Within rev-vdW-DF2, HgTlFCl2 (P2_1/m, #11) is found to have a ΔEf of -1.2 eV per atom. Within r2SCAN, Al6Rh4TiTa (I4/mmm, #139) is found to have a mean atomic volume of 14 A^3/atom. Within HSE06, Co3RuSc2 (R-3m, #166) is found to have a calculated band gap Eg of 0.0 eV. Within r2SCAN, Ca4As2BrI (R-3m, #166) (+4.5% shear strain between [11-20] and [1-100]) is found to have a calculated direct gap Eg,dir of 1.995 eV.